DFT results

- [Sr(H2PO4)(H2O)7]⁺ cation in water, square antiprismatic, singlet, ligand bound by 1 phosphoryl O, protonated at phosphoryl O ×2; ligand, in any protonation state: phosphate: ωB97M-V/SMD//B3LYP-D4 with no outer waters Wiberg bond order from Sr to the ligand's phosphoryl O 0.06, smallest Sr–O(water) Wiberg bond index (WBI) 0.04, WBI_max(Sr–OH₂) 0.05
- rutile TiO2 with 1 Ti replaced by Hf in a supercell of 8 formula units, (110) layer, -2% equibiaxial strain, C2/m monodomain, rutile aristotype axes a ≤ b, constant-strain conditions at 0 K: LDA (remark: the same calculation in r2SCAN+rVV10 missed its lab check; a very soft mode makes the permittivity uncertain normal to the film; for one orientation of the dopants; undoped rutile TiO2 comes out much too soft) isotropic average of the static dielectric tensor 164, static relative permittivity along the film normal 327, static dielectric tensor component ε_aa 198, static permittivity ε_b 198, c-axis static κ 97.5
- gas-phase addition of CH3OH to MoOF4 to form Mo(CH3O)(OH)F4: ωB97X-D3(BJ) entropy of reaction at 298 K and 1 bar -148.8 J/(mol K), zero-point vibrational energy contribution to the heat of reaction 3.5 kJ/mol
- an isolated pair of neutral Sc and Co atoms, lowest electronic state found, positive if the Co end is positive: scalar-relativistic r2SCAN dipole moment at a separation of 0.5 Å -4.46 D, dipole moment at a separation of 0.6 Å 2.47 D, dipole moment at a separation of 0.7 Å -1.03 D, dipole moment at a separation of 0.8 Å -2.46 D, dipole moment at a separation of 0.9 Å -3.18 D, dipole moment at a separation of 1 Å -3.50 D
- amorphous InGaZnO_x (In/Ga/Zn molar ratio 1/3/6), O atom (bonded to 1 Ga and 2 Zn at 1.80 to 1.93 Å), sample 4, generated by quenching, no defect introduced: r2SCAN with semicore states (remark: such values missed their lab check; a learned potential made the glass) ¹⁷O C_Q 4.96 MHz
- wurtzite GaN with 41.7% Sc on the cation sublattice, (0001) film, ε_xx = ε_yy = -3%, single SQS cell (Ga28Sc20N48): r2SCAN+rVV10 effective coordination number of Ga 4.0, average bond length l_av of Ga 1.944 Å, effective coordination number of Sc 4.0, average bond length l_av of Sc 2.056 Å, effective coordination number of N 3.9, average bond length l_av of N 1.983 Å
- amorphous SiO2 with a methylated surface, used as a model of SiOCH, having 2.8 Si-CH3 and 1.4 OH per square nanometer, methanesulfonic acid adsorbed, 1.45 nm² supercell, gas pressure 10 Pa: transition-state theory on optB88-vdW//r2SCAN+rVV10 (remark: not checked against measurements; one patch of a glass that a learned potential made; the slab may have a lower form) lg θ_eq for molecular adsorption at 250 °C, with no reactions considered -3.7
- MoOBr adsorbed on the Mo(321) surface: detailed balance with unit sticking on rev-vdW-DF2 (remark: this method missed its lab check on binding energies; some starts fell apart, so it may be short-lived) log10(k_des/s⁻¹) at 200 °C -56.0, log10(k_des/s⁻¹) at 300 °C -43.0, log10(k_des/s⁻¹) at 400 °C -33.9
- Si0.5Ge0.5(100) (2×1) reconstruction with one F on each atom of the dimers, etch step (*Si)2(*SiF)GeF + HF(g) → (*Si)(*SiF)GeF2 + *SiH (HF breaking the Ge-Si back bond), site with one Ge atom initially bonded to one F (1.74 Å) and three Si (2.40, 2.41, 2.46 Å), 1.22 nm² surface cell: r2SCAN+rVV10 (remark: this method missed its lab check on barriers; one random arrangement of the alloy) ΔE‡ relative to the adsorbed state 1.81 eV, transition-state energy vs. reactants at infinite separation 1.23 eV, E_b,rev 1.27 eV
- hexagonal MoS2 (2H, P63/mmc) with 12.5% V occupancy of the Mo site (2.3×10²¹ V atoms/cm³), neutral dopants periodically arranged in the layered bulk, cell fixed to the undoped r2SCAN+rVV10 one, spin-orbit interaction omitted: LAK on r2SCAN+rVV10 geometries (remark: not checked against measurements) valence-band shift ΔE_v relative to the undoped crystal, aligned at the host cores 0.267 eV, spectral weight P_Km(k) of the valence band edge state 91 %, vanadium character of the valence band edge 22 %, doping-induced conduction band edge shift (aligned at the host cores) 0.110 eV, remaining spectral weight at the bottom of the conduction band 96 %, V share of the CB edge 4.6 %
- nitrogen–platinum neutral-atom pair in isolation, sign convention: + for a positive Pt end, state: lowest found: scalar-relativistic r2SCAN dipole moment at a separation of 0.2 Å -0.09 D, dipole moment at a separation of 0.25 Å -0.46 D, dipole moment at a separation of 0.3 Å -0.55 D, dipole moment at a separation of 0.35 Å 0.24 D, dipole moment at a separation of 0.4 Å 0.19 D, dipole moment at a separation of 0.45 Å -0.64 D
- gaseous W(PF3)2⁻, doublet, anion of: bis(trifluorophosphine)tungsten: ωB97X-D3(BJ) q_Hirshfeld(W) -0.20 e, Hirshfeld charge on each trifluorophosphine ligand -0.40 e, integrated spin density on the W atom (Hirshfeld partitioning) 1.03, Hirshfeld spin population on each trifluorophosphine ligand -0.01
- gaseous SiFBr3, name: tribromofluorosilane: B2GP-PLYP-D3(BJ)//ωB97X-D3(BJ) IE_v 10.82 eV, adiabatic ionization energy (AIE) 10.55 eV
- a free-standing (001) film of 6 cation layers cut from polar orthorhombic (Pca21) HfO2, polar axis c, at +1.5% biaxial strain, bare, faces named by its polarization as cut: PBEsol on r2SCAN+rVV10 geometries (remark: not checked against measurements) bulk energy change from the unstrained monoclinic (P21/c) phase to the parent crystal at the slab's strain 80.7 meV per cation
- transition state of the gas-phase reaction HN(CH3)2 + Si(OCH3)(OSiH3)3 → CH3OH + Si(OSiH3)3(N(CH3)2), singlet path, step 1 of 2; second reactant: a molecular model of a methoxy group; surface modeled: silica: ωB97X-D3(BJ) absolute value of the imaginary frequency 125 1/cm, Hirshfeld charge of the first reactant fragment 0.46 e
- Si-terminated MnP-type NiSi(001) under a thin melt-quenched TiN layer, layer of 45 atoms per nm², mean of 2 samples, cut with its top layer 0.59 Å above the next (Ni) layer, 103 Å² surface cell: r²SCAN (remark: a learned potential made the layer; the bare face reconstructs in this cell) average interfacial Ni-N bond length (added atoms to substrate) 2.12 Å, average interfacial Ni-Ti bond length (added atoms to substrate) 2.92 Å, average interfacial Si-N bond length (added atoms to substrate) 1.86 Å, average interfacial Si-Ti bond length (added atoms to substrate) 2.74 Å
- amorphous In-Ga-Zn oxide (In:Ga:Zn = 2:1:1), O atom (bonded to 1 In and 2 Ga; 2.91 Å from the defect) at interstitial H (charge -1; as H on metal; nearest metals In at 1.9 Å, In at 2.0 Å, Ga at 3.2 Å, Ga at 3.3 Å and In at 3.3 Å): LAK on r2SCAN geometries (remark: such values missed their lab check; a learned potential made the glass; usually not the lowest form at this charge) ¹⁷O C_Q 4.97 MHz
- amorphous indium gallium oxide with an atomic In:Ga ratio of 3:1, In atom (neighbours O at 2.02, 2.11, 2.12 and 2.18 Å; nearest metal Ga at 3.12 Å; 2.41 Å from the defect) at an O vacancy (charge +1; the missing O was bonded to 3 In; nearest metals In at 2.1 Å, In at 2.3 Å, In at 2.4 Å, In at 2.8 Å and Ga at 3.7 Å): r²SCAN (remark: a learned potential made the glass; it may ionize in a larger cell; this form is never the stable one in HSE06) N_s↑ − N_s↓ in the atom's PAW sphere 0.014 electrons, p-projected spin density integrated over the atomic PAW sphere 0.007 electrons, on-site d spin population (PAW sphere) 0.003 electrons
- CH2 adsorbate on the silicon-terminated (112) face of tetragonal-phase WSi2: rev-vdW-DF2 (remark: the surface itself rearranges) nearest surface Si distance from adsorbate C 1.90 Å, carbon–hydrogen bond length in the adsorbate 1.10 Å
- CpH adsorbed on Co/Si-terminated CoSi(100): rev-vdW-DF2 nearest surface Co distance from adsorbate C 2.01 Å, nearest surface Si distance from adsorbate C 1.96 Å, longest C-C bond length in the adsorbate 1.55 Å
- SiH4 adsorbed on bare rutile-phase TiO2(110), molecular adsorption, coverage 0.87 nm⁻²: ωB97M-V//r2SCAN+rVV10 (remark: not checked against measurements; depends on the slab's thickness; at best metastable, as a reacted form is lower in r2SCAN+rVV10) adsorption energy, negative when adsorption is favourable -0.51 eV
- In-O bond breaking by F⁻(aq) in In2O3 modeled as an In(OH)F(H2O)-OIn(OH)2(H2O) cluster, explicit solvation by 3 further H2O, 1 mol dm⁻³ etchant, mechanism in which the metal first coordinates the new ligand: PBE0-D3(BJ)/SMD//B3LYP-D4 (remark: this method missed its lab check; includes the metal's uptake of water; the metal may hold too few waters; forms with a further bridge, which can be much lower, were left out) G(reactant complex) − G(separated reactants) at 25 °C -33.6 kJ/mol, ΔG_TS1 relative to the sum of the isolated reactants (In–F bond making, T = 25 °C) -6.6 kJ/mol, free energy at 25 °C of the intermediate with the bond unbroken and a new non-aqua ligand on the metal centre, relative to the isolated reactants -37.9 kJ/mol, product-complex free energy at 25 °C, referenced to the free reactants -12.1 kJ/mol
- SiO2 on Si(001) (model 2), Si atom (bonded to 2 O at 1.61 to 1.63 Å and 2 Si at 2.32 to 2.35 Å; 2.3 Å from the defect's centre; 1.3 Å into the Si from the interface) at a regular Si-Si bond with added H (charge 0; spin moment 1 μB; 1.8 Å into the Si from the interface) in a stack: HSE06 ΔSCF (remark: atoms' shifts narrowly missed their lab check; one small model of the interface; the mean of any spin-split line; atoms move off their sites; the passivant doesn't stay bonded at the defect; the named bond stays whole, and another breaks; the frozen core made Si's shifts 12% too large in test molecules) Si 2p binding energy shift with respect to the same atom without the defect -0.16 eV
- hexagonal lanthana (space group P-3m1), Al-for-La substitution (AlLa), charge +1, spin 1/2, about Cs symmetry, nucleus: O with 4 La at 2.38 to 2.44 Å, 2.96 Å from the atom with the most spin, mean of 2 alike: HSE06 smallest-magnitude principal value of the ¹⁷O hyperfine tensor 1.17 MHz, intermediate-magnitude principal value of the ¹⁷O hyperfine tensor 1.28 MHz, oxygen-17 hyperfine interaction tensor eigenvalue farthest from zero -8.79 MHz, core-polarization contribution to the ¹⁷O isotropic hyperfine coupling constant 2.66 MHz